Simulation summary

Calculations on antipolar orthorhombic (Pbca) Hf0.5Zr0.5O2 (clamped to the polar phase's (001) plane at +1% biaxial strain, in its own lowest orientation, one quasi-random Hf16Zr16O64 cell) with HSE06 on r2SCAN+rVV10 geometries (remark: not checked against measurements) yield an offset of the highest occupied level from that of the polar Pca2_1 film, aligned at the anions of -0.13 eV and a CBM position referenced to the CBM of the polar Pca21 film, using anion alignment of -0.21 eV.

Calculations on Ca-doped polar orthorhombic Hf0.5Zr0.5O2 (Pca2₁) with Ca on 3.12% of cation sites and charge-compensating vacancies on 1.56% of O sites (coherent with the (001) plane of the polar phase at +1% biaxial strain, in its own most stable orientation, one SQS supercell (Zr16Hf15CaO63)) with HSE06 on r2SCAN+rVV10 geometries (remark: not checked against measurements) yield an offset of the highest occupied level from that of the polar Pca2_1 film, aligned at the anions of -0.01 eV and a CBM position referenced to the CBM of the polar Pca21 film, using anion alignment of 0.03 eV.

Calculations on orthorhombic ZrO2 (space group Pbca, antipolar) (in-plane lattice fixed to the polar phase's (111) plane at -2% biaxial strain, most stable orientation of this phase) with HSE06 on r2SCAN+rVV10 geometries (remark: not checked against measurements) yield an offset of the highest occupied level from that of the polar Pca2_1 film, aligned at the anions of -0.12 eV and a CBM position referenced to the CBM of the polar Pca21 film, using anion alignment of -0.16 eV.

With HSE06 on r2SCAN+rVV10 geometries, we obtain for Ti-doped orthorhombic Pbcn HfO2 with 6.25% of cation sites doped (coherent with the (001) plane of the polar phase at -3% biaxial strain, in its own most stable orientation, one SQS supercell (Hf30Ti2O64)) (remark: not checked against measurements) an offset of the highest occupied level from that of the polar Pca2_1 film, aligned at the anions of -0.48 eV and a CBM position referenced to the CBM of the polar Pca21 film, using anion alignment of 0.17 eV.

Calculations on polar orthorhombic (Pca21) Hf0.5Zr0.5O2 with Ti on 6.25% of the cation sites (clamped to the polar phase's (001) plane at -1% biaxial strain, in its own lowest orientation, one quasi-random Hf15Zr15Ti2O64 cell) with HSE06 on r2SCAN+rVV10 geometries (remark: not checked against measurements) yield an offset of the highest occupied level from that of the polar Pca2_1 film, aligned at the anions of 0.00 eV and a CBM position referenced to the CBM of the polar Pca21 film, using anion alignment of 0.00 eV.

Calculations on tetragonal (P42/nmc) HfO2 with Sr on 3.12% of the cation sites and compensating vacancies on 1.56% of the O sites (clamped to the polar phase's (001) plane at -2% biaxial strain, in its own lowest orientation, one quasi-random Hf31SrO63 cell) with HSE06 on r2SCAN+rVV10 geometries (remark: not checked against measurements; the tetragonal cell is distorted, and is tetragonal only on average) yield an offset of the highest occupied level from that of the polar Pca2_1 film, aligned at the anions of 0.08 eV and a CBM position referenced to the CBM of the polar Pca21 film, using anion alignment of 0.69 eV.

With HSE06 on r2SCAN+rVV10 geometries, we obtain for Mg-doped polar orthorhombic ZrO2 (Pca2₁) with Mg on 3.12% of cation sites and charge-compensating vacancies on 1.56% of O sites (coherent with the (001) plane of the polar phase at +1% biaxial strain, in its own most stable orientation, one SQS supercell (Zr31MgO63)) (remark: not checked against measurements) an offset of the highest occupied level from that of the polar Pca2_1 film, aligned at the anions of -0.01 eV and a CBM position referenced to the CBM of the polar Pca21 film, using anion alignment of 0.03 eV.

Calculations on monoclinic P21/c HfO2 doped with 6.25% Ce on the cation sites (coherent with the (111) plane of the polar phase at +1% biaxial strain, in its own most stable orientation, one SQS supercell (Hf30Ce2O64)) with HSE06 on r2SCAN+rVV10 geometries (remark: not checked against measurements; the monoclinic phase is strongly distorted) yield an offset of the highest occupied level from that of the polar Pca2_1 film, aligned at the anions of -0.20 eV and a CBM position referenced to the CBM of the polar Pca21 film, using anion alignment of -0.12 eV.

With HSE06 on r2SCAN+rVV10 geometries, we obtain for antipolar Pbca-HfO2 with 3.12% of the host cations replaced by barium and 1.56% of the oxygen sites left vacant to compensate (coherent with the (001) plane of the polar phase at -3% biaxial strain, in its own most stable orientation, one SQS supercell (Hf31BaO63)) (remark: not checked against measurements) an offset of the highest occupied level from that of the polar Pca2_1 film, aligned at the anions of -0.25 eV and a CBM position referenced to the CBM of the polar Pca21 film, using anion alignment of -0.13 eV.

With HSE06 on r2SCAN+rVV10 geometries, we obtain for tetragonal P42/nmc ZrO2 with Gd substituting 6.25% of the cation sites and charge-compensating vacancies on 1.56% of the O sites (coherent with the (001) plane of the polar phase at -1% biaxial strain, in its own most stable orientation, one SQS supercell (Zr30Gd2O63)) (remark: not checked against measurements; 4f levels left out) an offset of the highest occupied level from that of the polar Pca2_1 film, aligned at the anions of -0.12 eV and a CBM position referenced to the CBM of the polar Pca21 film, using anion alignment of 0.45 eV.

Calculations on antipolar Pbca-ZrO2 with 3.12% of the host cations replaced by strontium and 1.56% of the oxygen sites left vacant to compensate (coherent with the (111) plane of the polar phase at +1% biaxial strain, in its own most stable orientation, one SQS supercell (Zr31SrO63)) with HSE06 on r2SCAN+rVV10 geometries (remark: not checked against measurements) yield an offset of the highest occupied level from that of the polar Pca2_1 film, aligned at the anions of -0.07 eV and a CBM position referenced to the CBM of the polar Pca21 film, using anion alignment of 0.19 eV.

With HSE06 on r2SCAN+rVV10 geometries, we obtain for monoclinic (P21/c) ZrO2 with Ba on 3.12% of the cation sites and compensating vacancies on 1.56% of the O sites (clamped to the polar phase's (001) plane at +2% biaxial strain, in its own lowest orientation, one quasi-random Zr31BaO63 cell) (remark: not checked against measurements) an offset of the highest occupied level from that of the polar Pca2_1 film, aligned at the anions of 0.04 eV and a CBM position referenced to the CBM of the polar Pca21 film, using anion alignment of 0.16 eV.